Calculated properties

Task: estimate the DFT-PBEsol result for the band of the bend of OH bonded to Si (mixed with the motion of the slab's own bonds; Si-O stretch of OH bonded to Si; 4 modes per cell) at the reacting site before the step O-H* + HfCp(NMe2)3 → O-Hf(C5H5)(NMe2)2* + HNMe2 on α-cristobalite SiO2(101) with 4.9 single silanols per nm² (1.6 nm² cell) (remark: such values missed their lab check in r2SCAN+rVV10).
Answer: intensity-weighted band centre (harmonic) 977 cm^-1

Task: estimate the DFT-PBEsol result for the band of the Ge-H stretch of GeH3 bonded to Si (mixed with the Si-H stretch of SiH bonded to three Si; one mode per cell) at the reacting site before the step GeH3* → GeH* + H2(g) (at two bonded surface atoms (Si-GeH3 and Si-H)) on otherwise H-covered Si(110) (1.3 nm² cell).
Answer: harm. freq. 2105 cm^-1

Q: What does rev-vdW-DF2 give for the band of the scissor of NH2 bonded to Si (one mode per cell) at the reacting site before the step N-MoCl4* + NH3 → N-MoCl3(NH2)* + HCl (earlier: MoCl5 binds at N-H and loses Cl as HCl; one surface proton had also moved) on NH2/NH-terminated β-Si3N4(0001) (6.0 NH2 nm⁻², 6.0 NH nm⁻²) (lateral cell size 1.5 nm²) (remark: such values missed their lab check in r2SCAN+rVV10)?
A: The harm. freq. is 1490 cm^-1.

Task: estimate the PBEsol at r2SCAN's lattice result for hafnium incorporated on the aluminum sublattice complexed with carbon incorporated on the aluminum sublattice (Hf_Al–C_Al) in sapphire (aluminum oxide) (charge +2, C3 symmetry, local vibrational mode: the highest of 2, 2-fold degenerate) (remark: its lab check passed, but had no case like this).
Answer: harm. freq. 1395 cm^-1